Computed values

Q: What does r2SCAN+rVV10 give for the reaction B-N + CH3OH → B-OCH3 + H-N of one molecule with one B-N bond in amorphous SiBCN with 8% H (modelled as Si28B24N54C8H10) (at one 1.45 Å bond picked for a low transition state, with the attacked B bonded to 3 N, and the leaving N to 1 H and 2 B at angles of 104° and 118° to the bond, with the molecule beside it, before it reacts) (remark: the glass is a bond-switching model)?
A: The B–N distance for the scissile bond (attacked to departing atom) is 1.49 angstrom, the separation between the B under attack and the incoming molecule's O is 1.69 angstrom, the distance between the O of the molecule and the transferred H is 1.03 angstrom and the interatomic distance between the departing N and the migrating H is 2.17 angstrom.

Q: What does r2SCAN+rVV10 give for the reaction B-N + H2S → B-SH + H-N of one molecule with one B-N bond in amorphous BN with sp² bonding (in the pre-reaction complex at one representative 1.46 Å B–N bond, attacked B coordinated by 3 N, leaving N by 3 B at 121° and 129° to that bond) (remark: the glass is a bond-switching model)?
A: The B–N distance for the scissile bond (attacked to departing atom) is 1.46 angstrom, the separation between the B under attack and the incoming molecule's S is 4.35 angstrom, the distance between the S of the molecule and the transferred H is 1.34 angstrom and the interatomic distance between the departing N and the migrating H is 4.68 angstrom.